Formula; Symmetry; System; Theory; Calculated energy gap [eV]
PbAt2; -; sheet, two layers, parallel, At over a deeper At; HSE12; 2.71
ordered Mg0.5Cd0.5At2; I-4; 3 + 3 superlattice; DSH; 3.77
ordered AgAl0.5Ga0.5S2; I-4; 1 + 1 superlattice; DFT (r2SCAN); 2.03
Ti2Ni; I4/mmm; -; WC; 0.00
ordered Sr0.5Ca0.5AgAs; P-3m1; -; HSEsol; 0.40
Mg2SnGeO6; C2/m; 1 + 1 superlattice; revM11; 10.07
Ag2AuSn; P3m1; -; DFT-LDA; 0.00
LaAgO2; P2/c; -; DD-RSH-CAM; 3.82